hexagonal aluminium monosulfide (AlS) in P6_3/mmc (orbitals: Al S) was studied in r²SCAN+D3, where its Al p-orbital character of the CBM in the freestanding monolayer equals 48 %, its proportion of sulfur s states at the bottom of the conduction band of a free-standing single layer equals 10 % and its S p-orbital character of the CBM in the freestanding monolayer equals 23 %.